First-principles data

We ran rev-vdW-DF2 on (CH$_{3}$)$_{3}$CNH$_{2}$ on (111)-oriented rhodium with a preadsorbed MeCp density of 1.9 × 10¹⁴ cm⁻² (cell cross-section 1.57 nm^2) and found that its shortest interfacial N–Rh bond, adsorbate N to surface Rh is 2.18 Å, its longest carbon-carbon bond length in the adsorbate is 1.54 Å and its intramolecular C–N bond length of the adsorbed species is 1.50 Å.